A neutral Ge-on-Te antisite (next to 3 Sc) in trigonal ScGe₂SbTe₅ in P3m1 (36 atoms per supercell, pure elements as reference) was studied in PBEsol (remark: doubtful: it includes the strain energy of another functional's geometry), where its defect formation energy equals 3.15 eV. A neutral S-on-Hg antisite in rhombohedral ordered Hg₀.₅Zn₀.₅S in R3m (cell size N_atoms = 28) was studied in PBE, where its avg. 1NN radial relaxation around the defect (+ outward, − inward) equals -0.060 Å and its maximum atomic displacement in the host lattice equals 0.266 Å. Within PBEsol, a neutral vacancy in hexagonal close-packed Al (cell size N_atoms = 36) is found to have a DOS near E_F (about ±0.4 eV) of 0.450 states/eV per atom. Within LDA, monoclinic Sn₂GeC₃Si₄ in Cm (remark: doubtful: it includes the strain energy of another functional's geometry) is found to have an energy relative to the composition-weighted average of SnGe₂Si₂ and SnC₂Si₂ in their Cm forms of -70.56 meV per atom. rhombohedral HfTaSi₂ in R3̄m was studied in MACE-MPA-0 (machine-learned potential), where its stiffness matrix element C44 equals 115.8 GPa. orthorhombic PdNi in Pmmn was studied in PBE, where its DOS near E_F (about ±0.2 eV) equals 1.607 states/eV per atom, its DOS spin polarization near E_F equals -80.08 %, its polycrystalline shear modulus in the Voigt-Reuss-Hill approximation equals 59.22 GPa, its Young's modulus E in the Hill approximation equals 159.7 GPa, its largest local spin magnetic moment μ_spin equals 0.812 μ_B and its Poisson's ratio ν_H in the Hill approximation equals 0.348. The (10-10) surface of wurtzite InP in P63mc (3.6 Å film) was studied in LDA, where its γ_surf equals 0.60 J m⁻². Experiment gives InP (F-43m) a surface energy of 0.86 J/m² (single crystal, (110) face, indentation bend fracture). Within MACE-MPA-0 (machine-learned potential), orthorhombic In₃AsSb₂ in Imm2 is found to have a mean atomic volume of 33.9 Å3/atom. rhombohedral InAlS₃ in R3c was studied in HSEsol, where its computed VBM–CBM gap equals 2.62 eV. tetragonal AgZr₂(001) surface in I4/mmm (6.1 Å thick) was studied in PBEsol, where its DOS near E_F (about ±0.2 eV) equals 1.788 states/eV per atom. Within MACE-MPA-0 (machine-learned potential), the (11-20) surface of KNbS2 in P63/mmc (6.8 Å film) is found to have a γ_surf of 0.72 J m⁻². Within PBE, cubic CdO(110) surface in F4̄3m (5.4 Å thick) (remark: doubtful: it includes the strain energy of another functional's geometry) is found to have a γ_surf of 0.75 J m⁻². Measurements on CdO (Fm-3m) find a mean surface energy of 0.5 J/m² (rough surface enthalpy from heat of dissolution of powder, heat of solution calorimetry). Within PBEsol, trigonal Cd₂HgSe₃ in P3m1 (remark: doubtful: the k-mesh, or the interpolation on it, may be too coarse) is found to have a polycrystalline transverse sound velocity of 1.455 km/s and a θ_D from elastic constants of 160.3 K. The (100) surface of TaWMo in Fmm2 (4.8 Å film) was studied in PBE, where its DOS near E_F (about ±0.2 eV) equals 1.400 states/eV per atom. orthorhombic ordered InSe₀.₅S₀.₅(100) surface in Pmn2₁ (6.0 Å thick) was studied in HSE06@PBE, where its ionization energy equals 5.91 eV. Within PBE, BiSb3S2Te4 in Cm is found to have a mean atomic volume of 32.2 Å3/atom.